Computed values

KSnO2 (P-1) / DFT (r2SCAN) / shear modulus of elasticity: 20 GPa / Young's modulus E: 51 GPa
CaBePH (P3m1) / DFT (r2SCAN) / shear modulus of elasticity: 62 GPa / Young's modulus E: 145 GPa
chalcopyrite CuGaTe2 (I-42d) / r²SCAN+rVV10 / shear modulus of elasticity: 28 GPa / Young's modulus E: 73 GPa [experiment: Young's modulus = 60.4 GPa (chalcopyrite, ultrasound)]
Ba3Cr2O8 (C2) / r²SCAN+U / shear modulus of elasticity: 35 GPa / Young's modulus E: 91 GPa
triclinic V2OF5 (P1, No. 1) / r²SCAN+U / shear modulus of elasticity: 43 GPa / Young's modulus E: 86 GPa
orthorhombic Sc2Ni2Si3 (Cmcm, No. 63) / DFT (r2SCAN) / shear modulus of elasticity: 97 GPa / Young's modulus E: 237 GPa
tetragonal Li2ZnSiTe4 (I-4, No. 82) / r²SCAN+rVV10 / shear modulus of elasticity: 14 GPa / Young's modulus E: 36 GPa
cubic Hg3ZnS4 (P-43m, No. 215) / r²SCAN+rVV10 / shear modulus of elasticity: 17 GPa / Young's modulus E: 46 GPa
tetragonal PbTh2N2 (I4/mmm, No. 139) / DFT (r2SCAN) / shear modulus of elasticity: 34 GPa / Young's modulus E: 84 GPa
Sc4ZnS2 (Cmcm) / DFT (r2SCAN) / shear modulus of elasticity: 45 GPa / Young's modulus E: 116 GPa
tetragonal Tl2HgSiSe4 (I-42m, No. 121) / DFT (r2SCAN) / shear modulus of elasticity: 11 GPa / Young's modulus E: 30 GPa
Fe2WO6 (Pbcn) / r²SCAN+U / shear modulus of elasticity: 85 GPa / Young's modulus E: 224 GPa
orthorhombic Cs2ZnTe2 (Ibam, No. 72) / r²SCAN+rVV10 / shear modulus of elasticity: 5 GPa / Young's modulus E: 13 GPa
monoclinic Sc6SbSe5 (C2/m, No. 12) / r²SCAN+rVV10 / shear modulus of elasticity: 46 GPa / Young's modulus E: 116 GPa
orthorhombic W3Mn3B4 (Amm2, No. 38) / DFT (r2SCAN) / shear modulus of elasticity: 196 GPa / Young's modulus E: 474 GPa
cubic Co21Ge2B6 (Fm-3m, No. 225) / DFT (r2SCAN) / shear modulus of elasticity: 89 GPa / Young's modulus E: 237 GPa